Computed values

| formula | space group | method | calculated band gap [eV] |
|---|---|---|---|
| Ta8Ag3Au | P1 | rMS-RPBEl | 0.00 |